Computed values

## NaC8 (space group Fddd)
RPBE results
volume per atom: 11.5 A^3/atom